First-principles data

PBE0-D3(BJ)//ωB97X-D3(BJ) gives the gas-phase dissociative ionization e⁻ + HfCpCl3 → HfCpCl2 + Cl⁺ + 2 e⁻ (remark: not checked against measurements) a thermochemical threshold energy at 0 K of 17.97 eV. ωB97X-D3(BJ) predicts that gaseous Ni(CO)(CNMe)⁺ (doublet, cation of: carbonyl(methyl isocyanide)nickel) has a shortest Ni-C distance (center to ligand) of 1.911 Å, a longest Ni-C distance (center to ligand) of 1.938 Å and a C-Ni-C angle of 180 degrees. HSE06-D3(BJ) on r2SCAN+rVV10 geometries gives a parallel bilayer of HfSe2 on ZrSe2 in AbC CaB stacking (atomic planes listed from the bottom, A/B/C for anions, layers strained to share one in-plane unit cell) (remark: not checked against measurements) an electrostatic potential step (vacuum above minus below) of 30.3 mV. HSE06 on r2SCAN geometries gives an O atom (bonded to 2 In and 1 Ga; 2.74 Å from the defect) at interstitial H (charge -1; as a hydroxyl; nearest metals Zn at 2.6 Å, Zn at 2.6 Å, Ga at 2.6 Å, Ga at 2.6 Å and In at 2.9 Å) in amorphous In-Ga-Zn oxide (In:Ga:Zn = 1:1:2) (remark: such values missed their lab check; a learned potential made the glass; metals trap two of the electrons, and in HSE06 such forms are almost never as stable as charge +1; includes a lasting rearrangement of the glass) a quadrupole coupling C_Q of ¹⁷O of 3.78 MHz.